First-principles data

The (010) surface of Sc2Zr2O7 in C2/m (4.4 Å film) was studied in rigid-ion Morse (force field), where its surface energy per unit area equals 1.28 J m⁻².

The (110) surface of W2IrRh in P4/mmm (5.8 Å film) was studied in PET-OMat-S (machine-learned potential), where its surface energy per unit area equals 3.18 J m⁻².

Within PET-OMAD-S (machine-learned potential), ScAgGe(11-20) in P-6m2 (film 4.3 angstroms in thickness) (remark: doubtful) is found to have a surface energy per unit area of 1.25 J m⁻².

ordered ZrIn0.5Al0.5(110) in Pmmm (film 7.5 angstroms in thickness) was studied in AM05, where its surface energy per unit area equals 1.58 J m⁻².